First-principles data

CoAgCu4 (Amm2), (1+1) SL; EAM (force field); V/N: 13 Å³/atom